According to r2SCAN with semicore states, a Ga atom (bonded to 4 O at 1.81 to 1.85 Å) in amorphous InGaZnO4 (defect-free, quenched sample 7) (remark: such values missed their lab check; a learned potential made the glass) has a ⁷¹Ga quadrupolar coupling constant C_Q of -17.5 MHz.